Calculated properties

ωB97M-V/SMD//B3LYP-D4 with no outer waters gives aqueous [MgCl(OH)(H2O)4] (octahedral, singlet) a Wiberg bond order from Mg to Cl of 0.14, a Wiberg bond order from Mg to hydroxide of 0.14 and a Wiberg bond order from Mg to water of 0.08.